Calculated properties

amorphous TiO2 with 4.1 OH per nm², (dimethylamino)trimethylsilane adsorbed, 1.46 nm² cell, gas at 10 Pa by transition-state theory on HSE06-D3(BJ)//r2SCAN+rVV10 (remark: not checked against measurements; one patch of a glass that a learned potential made) → log10 θ$_{eq}$ of the intact molecule at 250 °C, neglecting reactions -3.8